C9H16N2O7S (P21)
functional: r²SCAN+rVV10 shifted to the HSE06 gap
refractive index in the long-wavelength limit: 1.60
high-frequency dielectric constant ε_∞: 2.56
real refractive index (589 nm): 1.62
double refraction at long wavelengths: 0.064
birefringence at a wavelength of 589 nm: 0.073
Abbe number V_d: 39

Hf3Fe2Rh (P4/mmm)
functional: r²SCAN
imaginary part of the dielectric constant due to interband transitions at 3 eV: 16
imaginary part of the dielectric constant due to interband transitions at 5 eV: 12